Simulation summary

Calculations on YTl3 (Pm-3m) (in the unit cell of YIn3) with GGA-PBE (remark: doubtful) yield a mean Fermi velocity of 7.730 10⁵ m/s.
Calculations on Ag2InSn (Cmmm) (+2% (010) biaxial strain, out-of-plane dimension fixed) with r²SCAN+rVV10 yield a mean Fermi velocity of 11.63 10⁵ m/s.
With LDA, we obtain for zirconium nitride (ZrN) (P6_3/mmc) (remark: doubtful) a mean Fermi velocity of 4.864 10⁵ m/s.
Calculations on D022 vanadium trialuminide (I4/mmm) with LDA yield a mean Fermi velocity of 2.118 10⁵ m/s, a shear modulus (Hill average) of 111.1 GPa, a Young's modulus (Hill average) of 260.8 GPa, an elastic constant C11 of 245.4 GPa, an elastic constant C12 of 103.4 GPa and an elastic constant C13 of 52.14 GPa.
With GGA-PBEsol, we obtain for CuAl3 (Pm-3m) (remark: doubtful) a mean Fermi velocity of 12.81 10⁵ m/s.
Calculations on CsCl-type LiAg (Pm-3m) with GGA-PBE (remark: doubtful) yield a mean Fermi velocity of 10.13 10⁵ m/s.
Calculations on L12 PtCu3 with LDA (remark: doubtful) yield a mean Fermi velocity of 6.098 10⁵ m/s.
With PW91, we obtain for Pt2SbAs (P-6m2) (+2% biaxial strain in the (0001) plane) a mean Fermi velocity of 7.355 10⁵ m/s.
Calculations on TiMoN2 (P-3m1) (+1.5% (0001) biaxial strain, out-of-plane dimension fixed) with LDA yield a mean Fermi velocity of 3.365 10⁵ m/s, an energy relative to the unstrained cell of 10.34 meV/atom and a mean in-plane stress, positive in tension of 11.17 GPa.
With revTPSS, we obtain for hafnium nitride (HfN) (P6_3/mmc) (remark: doubtful) a mean Fermi velocity of 5.154 10⁵ m/s.
Calculations on CuBiSe2 (P3m1) with r²SCAN (remark: doubtful) yield a mean Fermi velocity of 3.735 10⁵ m/s.
With LDA (VWN), we obtain for anti-NiAs-type niobium nitride (remark: doubtful) a mean Fermi velocity of 4.463 10⁵ m/s.
Calculations on niobium phosphide (NbP) (P6_3/mmc) (NiAs-type before relaxation) with LDA (remark: doubtful) yield a mean Fermi velocity of 3.223 10⁵ m/s.
Calculations on RuCoAl2 (Fm-3m) with WC yield a mean Fermi velocity of 4.523 10⁵ m/s.
Calculations on Heusler FeCo2In (pressurized to 9 GPa) with LDA yield a mean Fermi velocity of 5.782 10⁵ m/s and a largest spin moment on one atom of 2.854 μB.
With GGA-PBE, we obtain for zinc-blende MnN (F-43m) (+2% biaxial strain in the (110) plane, other dimensions held) a mean Fermi velocity of 1.285 10⁵ m/s.
Calculations on platinum ditelluride (PtTe2) (P-3m1) with vdW-DF-cx (remark: doubtful) yield a mean Fermi velocity of 5.780 10⁵ m/s.
With r²SCAN, we obtain for AuAl3 (Fm-3m) a mean Fermi velocity of 10.01 10⁵ m/s.
With SCAN, we obtain for Mo3Ni (Pm-3m) (in the unit cell of Fe3Ni) a mean Fermi velocity of 8.137 10⁵ m/s and a largest spin moment on one atom of 0.000 μB.
Calculations on IrRhCo2 (P2/m) with LDA (remark: doubtful) yield a mean Fermi velocity of 2.210 10⁵ m/s.
Calculations on CsCl-type MgRh (Pm-3m) with GGA-PBE yield a mean Fermi velocity of 5.782 10⁵ m/s.
Calculations on MgAgAuSn (F-43m) with revPBE+D3(BJ) (remark: doubtful) yield a mean Fermi velocity of 9.049 10⁵ m/s.
With GGA-PBEsol, we obtain for NiCu (P-6m2) a mean Fermi velocity of 3.553 10⁵ m/s and an energy relative to the P4/mmm structure of -21.83 meV/atom.
With PBE+D3(BJ), we obtain for Li2MgSn (P4/mmm) (remark: doubtful) a mean Fermi velocity of 10.14 10⁵ m/s.